First-principles data

[DFT (r2SCAN)] diamond cubic Si, Ca in an interstitial position (Ca_i), spin magnetic moments of 1 and 2 μB in charge states +1 and 0, respectively (remark: the spin is unsure; such barriers missed their lab check, and real ones can be far lower): Marcus barrier for electron capture in charge state +1 = 0.00 eV
[DFT (r2SCAN)] baddeleyite-type HfO2, substitutional Ir impurity at the Hf site (IrHf), spin magnetic moments of 1 and 0 μB in charge states -2 and -3, respectively (remark: one charge is never the lowest (negative U); the host also self-traps holes; such barriers missed their lab check, and real ones can be far lower): hole capture barrier from Marcus theory (initial charge state -3) = 1.74 eV
[DD-r2SCAN] β-Ga2O3 (space group C2/m), Ga-site vacancy (VGa), Ga site with 4 O ligands, mean bond length 1.84 Å, net spin moment 2 μB when the charge is +1 and 1 μB when it is 0 (remark: the same atoms are lower as another defect; one charge is never the lowest (negative U); the host also self-traps holes; such barriers missed their lab check, and real ones can be far lower): hole capture barrier from Marcus theory (initial charge state 0) = 0.21 eV
[DD-r2SCAN] 4H-SiC, substitutional Se impurity at the C site (SeC), at the h site of C, total magnetic moment 1 μ_B for q = +1 and 0 μ_B for q = 0 (remark: such barriers missed their lab check, and real ones can be far lower): Marcus barrier for electron capture in charge state +1 = 0.00 eV, classical barrier for hole capture at charge state 0 (configuration-coordinate diagram) = 2.43 eV
[hybrid DFT (HSE06)] β-Si3N4, substitutional P impurity at the Si site (PSi), spin magnetic moments of 0 and 1 μB in charge states -1 and -2, respectively (remark: it has rearranged away from the named sites; one charge is never the lowest (negative U); from an extrapolated curve; such barriers missed their lab check, and real ones can be far lower): Marcus barrier for electron capture in charge state -1 = 0.24 eV, hole capture barrier from Marcus theory (initial charge state -2) = 1.63 eV
[DFT (r2SCAN)] wurtzite GaN (space group P63mc), vacancy of Ga next to a vacancy of N, net spin 2 μB at charge +2 and 1 μB at charge +1 (remark: such barriers missed their lab check, and real ones can be far lower): Marcus barrier for electron capture in charge state +2 = 1.82 eV, classical barrier for hole capture at charge state +1 (configuration-coordinate diagram) = 0.00 eV, hole capture barrier from Marcus theory (initial charge state +1) = 0.00 eV
[hybrid DFT (HSE06)] monoclinic ZrO2 (space group P21/c), Re on Zr's site, net spin 0 μB at charge +3 and 1 μB at charge +2 (remark: such barriers missed their lab check, and real ones can be far lower): Marcus barrier for electron capture in charge state +3 = 2.39 eV
[DD-r2SCAN] low quartz (SiO2), substitutional B impurity at the Si site (BSi), spin magnetic moments of 1 and 0 μB in charge states 0 and -1, respectively (remark: one vibration describes it poorly; the carrier changes its orbital on the way; such barriers missed their lab check, and real ones can be far lower): Marcus barrier for electron capture in charge state 0 = 2.15 eV, hole capture barrier from Marcus theory (initial charge state -1) = 0.25 eV
[HISS] zinc-blende Si0.5Ge0.5 (space group F-43m), substitutional Pd impurity at the Si site (PdSi), ordered alloy, total magnetic moment 1 μB for q = +1 and 0 μB for q = 0 (remark: the same atoms are lower as another defect; the spin is unsure; a lower electronic state was found; other motions may carry the capture; the carrier changes its orbital on the way; such barriers missed their lab check, and real ones can be far lower): Marcus barrier for electron capture in charge state +1 = 0.81 eV
[hybrid DFT (HSE06)] alpha-Al2O3, substitutional Cr impurity at the Al site (CrAl), spin magnetic moments of 3 and 4 μB in charge states 0 and -1, respectively (remark: such barriers missed their lab check, and real ones can be far lower): Marcus barrier for electron capture in charge state 0 = 0.04 eV